Simulation summary

- Ge1 In1 O6 Sb1 (P42nm): r2SCAN maximum phonon wavenumber 808 cm⁻¹, average phonon wavenumber 398 cm⁻¹, Debye temperature from the mean phonon frequency 764 K, max. phononic bandgap width 27 cm⁻¹, energy of zero-point lattice vibrations 74.1 meV per atom, cV(298 K) 0.402 J/(g K)
- Cu4 Si4 Zr3 (Immm): r2SCAN vibrational free energy at 50 K 41 meV per atom, vibrational free energy at 100 K 38 meV per atom, vibrational free energy at 200 K 24 meV per atom, vibrational free energy at 298 K 0.0 meV per atom, vibrational free energy at 600 K -115 meV per atom, vibrational free energy at 1000 K -327 meV per atom
- Ag4 K2 S3 (C2/m): HSE06+SOC S_undoped(600 K) -52 uV/K, S_undoped(900 K) -11 uV/K
- chalcopyrite GaAlAs2 (I-42d), electrons: HSE06+SOC Seebeck coefficient at 600 K and a carrier concentration of 1e+18 cm⁻³ -598 uV/K, Seebeck coefficient at 600 K and a carrier concentration of 1e+19 cm⁻³ -401 uV/K, Seebeck coefficient at 600 K and a carrier concentration of 1e+20 cm⁻³ -217 uV/K, Seebeck coefficient at 600 K and a carrier concentration of 1e+21 cm⁻³ -91 uV/K
- Ba1 Ca2 O5 Pd1 (Immm), electrons: HSE06+SOC peak τ-scaled power factor σS²/τ at 300 K under the constraint abs(S) ≥ 100 μV K⁻¹ 23 ×10¹⁰ W/(m K² s)
- As2 Nb1 (C2/m): HSE06+SOC number density of carriers of each sign without doping at 300 K 2.9e+19 cm⁻³, number density of carriers of each sign without doping at 600 K 7e+19 cm⁻³, number density of carriers of each sign without doping at 900 K 1.3e+20 cm⁻³
- Rb3Mn2Cl7 (I4/mmm): r2SCAN+U+rVV10 u_rms,∥c(Rb, 298 K) 0.142 Å, root-mean-square displacement of rubidium perpendicular to the c axis at 298 K 0.171 Å, u_rms,∥c(Mn, 298 K) 0.120 Å, root-mean-square displacement of manganese perpendicular to the c axis at 298 K 0.107 Å, u_rms,∥c(Cl, 298 K) 0.155 Å, root-mean-square displacement of chlorine perpendicular to the c axis at 298 K 0.159 Å
- O2 Rb1 Sm1 (R-3m): r2SCAN cV(298 K) 0.330 J/(g K)